At the LAK with a full core hole on r2SCAN geometries level, the mean spectrum of 32 random O atoms in reduced-density amorphous InGaZnO4 (ρ = 5.24 g cm⁻³) (defect-free, 1 eV broadening, energy axis calibrated against the measured ZnO peak) (remark: not checked against measurements; a learned potential made the glass) shows a cross-section at the top of the only O K-edge NEXAFS peak of 0.92 Mb.